orthorhombic BaCu₂Sb₄ in Fddd was studied in r2SCAN+rVV10, where its net magnetic moment μ equals 0.00 Bohr magnetons per atom. Y3Bi2Te in Immm was studied in r2SCAN+rVV10, where its net magnetic moment μ equals 0.00 Bohr magnetons per atom.